Mg3Pt3Ga2 in Immm | PET-OMat-S (machine-learned potential) | energy of formation -0.66 eV/atom
C16H10ZnN4S4 in C2 | LDA (remark: doubtful: it includes the strain energy of another functional's geometry) | energy of formation -0.05 eV/atom
Na2AgAuTe2 in Amm2 | r2SCAN+SOC (remark: doubtful: it includes the strain energy of another functional's geometry) | energy of formation -0.60 eV/atom
Cd4Sb2S in I4/mmm | PET-MAD-S 1.6 (machine-learned potential) | energy of formation 0.00 eV/atom